Calculated properties

1. Ni5B2 in C2/c, No. 15: r2SCAN plasma frequency 3.38 eV, rms Fermi velocity 2.94 ×10⁵ m/s, resistivity times mean free path 13.3 ×10⁻¹⁶ Ω m², lowest plasma frequency 3.08 eV, highest plasma frequency 3.57 eV, resistivity times mean free path along best axis 12.2 ×10⁻¹⁶ Ω m²
2. Eu4B4O11F2 in C2/c, No. 15: r2SCAN electrons per atom (filled shells, Eu 5d) 1.0, band centre from the valence band top (filled shells, Eu 5d) -3.38 eV, electrons per atom (filled shells, Eu 4f) 6.2, band centre from the valence band top (filled shells, Eu 4f) -1.04 eV, electrons per atom (filled shells, B 2p) 1.0, band centre from the valence band top (filled shells, B 2p) -5.11 eV
3. PdRh6Fe2 in C2/m, No. 12: r2SCAN states at the Fermi level 1.05 per eV per atom
4. AgTi4C3 in P63/mmc, No. 194: r2SCAN permittivity at 633 nm (ε1) 1.2, permittivity at 633 nm (ε2) 17
5. Sc2Ni3P4 in P-4m2: r2SCAN volume 13.9 Å³ per atom
6. FeMnTi4 in P4/mmm, No. 123: r2SCAN permittivity at 633 nm (ε1) 7.8, permittivity at 633 nm (ε2) 26
7. C7H10B2O5 in P-1, No. 2: r2SCAN+rVV10 formation energy -0.69 eV per atom
8. C24H32CdN4O14S2 in P-1: r2SCAN+rVV10 formation energy -0.48 eV per atom
9. ScMgCsF6 in Imma, No. 74: r2SCAN electron density of states mass 16 m_e, effective density of conduction states at 300 K 1.6e+21 per cm³, distance to the next conduction band 0.01 eV, hole mass 21 m_e, hole density of states mass 12 m_e, effective density of valence states at 300 K 1.1e+21 per cm³
10. Ga2RhC4O4Cl7 in P-1: r2SCAN+rVV10 electrons per atom (filled shells, Ga 4s) 0.9, band centre from the valence band top (filled shells, Ga 4s) -8.40 eV, electrons per atom (filled shells, Ga 4p) 0.9, band centre from the valence band top (filled shells, Ga 4p) -3.29 eV, electrons per atom (filled shells, Rh 4d) 8.0, band centre from the valence band top (filled shells, Rh 4d) -2.43 eV
11. Ir3Sr5O12 in P-62m, No. 189: r2SCAN states at the Fermi level per eV per atom of its element (Sr 4d) 0.025, states at the Fermi level per eV per atom of its element (Ir 5d) 0.72, states at the Fermi level per eV per atom of its element (O 2p) 0.12
12. C17H14CuN3S in P-1, No. 2: r2SCAN+rVV10 shifted to the HSE06 gap refractive index at long wavelengths 1.94, electronic permittivity 3.76, refractive index at 589 nm 2.13, birefringence at long wavelengths 0.386, birefringence at 589 nm 0.565, onset of direct absorption at 1 per μm 2.16 eV
13. AlAu4Mg in C2/m, No. 12: r2SCAN unscreened plasma energy of free electrons 7.27 eV, least unscreened plasma energy over polarisations 6.87 eV, plasmonic quality −ε1/ε2 at 633 nm 1.4, sunlight absorbed by an opaque piece 25 %, daylight through a 10 nm film 35 %, width of hyperbolic range 0.00 eV
14. SnNpRb2Te4 in P2/m, No. 10: r2SCAN+rVV10 shifted to the HSE06 gap refractive index at 589 nm (nearly perpendicular to the ab plane) 2.85, refractive index at 589 nm (at 4° from a) 3.40, refractive index at 589 nm (along b) 3.64
15. Rb2AuHCl6 in I4/mmm: r2SCAN with spin–orbit coupling valence spin splitting 0.00 meV, valence spin splitting coefficient α 0.00 eV Å, conduction spin splitting 0.00 meV, conduction spin splitting coefficient α 0.00 eV Å
16. Zn3Zr in Pmmn, No. 59: r2SCAN field gradient Vzz (Zr) -3.71 ×10²¹ V/m², field gradient's asymmetry (Zr) 0.46, quadrupole coupling size (Zr) 15.8 MHz, highest NQR line (Zr) 4.55 MHz